Computed values

LDA run on trigonal ZnBaOSe in P3m1 (remark: doubtful) finished: harmonic mean of the directional hole effective masses = 0.863 mₑ
r2SCAN+rVV10 run on monoclinic SnCaCl4 in C2/m (remark: doubtful) finished: harmonic mean of the directional hole effective masses = 1.110 mₑ
PBEsol run on monoclinic Zn2Ca2SeS3 in C2 finished: harmonic mean of the directional hole effective masses = 0.609 mₑ
r2SCAN run on CaBi2O6 in P-31m finished: harmonic mean of the directional hole effective masses = 3.610 mₑ
r2SCAN run on Sc3Y2GaN6 in P3m1 finished: harmonic mean of the directional hole effective masses = 0.378 mₑ
r2SCAN+D3(BJ) run on monoclinic HfSe2I2 in C2/m finished: harmonic mean of the directional hole effective masses = 1.577 mₑ
HSE06 run on orthorhombic Pb3ZrO8 in C222 (remark: doubtful) finished: harmonic mean of the directional hole effective masses = 1.488 mₑ
LDA run on rhombohedral RbCsHCl in R3m (remark: doubtful) finished: harmonic mean of the directional hole effective masses = 3.728 mₑ
PBEsol run on Cs2KRbTe2 in P-4m2 (remark: doubtful) finished: harmonic mean of the directional hole effective masses = 1.901 mₑ
HLE17 run on tetragonal AlInMgTe4 in I-4 (remark: doubtful) finished: harmonic mean of the directional hole effective masses = 1.670 mₑ
PBEsol run on rhombohedral BiAg2KCl6 in R-3 (remark: doubtful) finished: harmonic mean of the directional hole effective masses = 3.244 mₑ
PBEsol run on Ag3TaSe4 in P-43m finished: harmonic mean of the directional hole effective masses = 0.600 mₑ, Hill shear modulus = 12.00 GPa, Hill-averaged Young's modulus = 31.13 GPa, elastic tensor component C11 = 53.03 GPa, elastic tensor component C12 = 11.82 GPa